Task: estimate the DFT-HSE06 result for a (110)-oriented surface of orthorhombic ordered Cd0.75Hg0.25Se in Pmc21, orthorhombic (11.3-Å-thick slab).
Answer: valence band maximum below the vacuum level 6.20 eV